Computed values

oP10-chromium tetraboride, (010) surface, 8.2 Å film by PET-OMat-S (machine-learned potential) -> E_surf 4.04 J m-2
trigonal Ga2AlP2As (No. 156), (11-20) surface, 3.9 Å film by RPBE -> theoretical band gap Eg 1.97 eV
monoclinic Al2PAs (No. 8), (010) surface, 9.9 Å film by PBE+D3 (remark: doubtful: it includes the strain energy of another functional's geometry) -> E_surf 1.03 J m-2
monoclinic ZrTiSi2O8 (No. 6) by GGA-PBEsol -> relative permittivity εr (electronic contribution, averaged over directions) 2.667, mean long-wavelength refractive index 1.633